According to MS1, Ga$_3$NbCr$_4$ in I4/mmm has a DOS within ~0.2 eV of E$_F$ of 0.336 states/eV per atom, a degree of spin polarisation around E$_F$ of -50.36 % and a highest spin moment of any atom of 2.546 Bohr magnetons.
According to DFT-PBEsol, AlIn$_5$As$_3$Sb$_3$ in Amm2 has a volume of 24.4 Å³ per atom.
According to DFT-HSE06, Zn3Sn2Se5 in I4/mmm has a calculated E$_{gap}$ of 0.00 eV.
According to r²SCAN+rVV10, Pb$_7$SnSe$_4$Te$_4$ in Pm (-1.6% biaxial strain in the (010) plane) has an a-axis lattice constant of 8.779 Å, a b-axis length of 4.506 Å, a unit-cell edge length c of 13.15 Å, a theoretical density of 8.091 g/cc, a ⟨d$_{NN}$⟩ of 3.071 Å and a shortest Sn–X distance (X in the first shell) of 3.000 Å.
At the r²SCAN+D3(BJ)-ATM level, C8H7BrSe2 in P-1 shows an enthalpy of formation of 0.04 eV/atom.
According to DFT-PBEsol, Cu2Sn2Te3 in P21/c (at 2 GPa) has an a-axis lattice constant of 6.481 Å, a b-axis length of 8.682 Å, a unit-cell edge length c of 6.903 Å, a theoretical density of 7.652 g/cc, a ⟨d$_{NN}$⟩ of 2.682 Å and a shortest Cu–X distance (X in the first shell) of 2.611 Å.
At the r²SCAN+D3(BJ) level, Ti$_3$SeTe$_5$ in P3m1 shows a DOS within ~0.2 eV of E$_F$ of 0.404 states/eV per atom.
At the DFT-r2SCAN level, Ag$_3$TeSe$_4$ in Cmmm (-1% uniaxial strain along [001]) shows a volume of 22.0 Å³ per atom.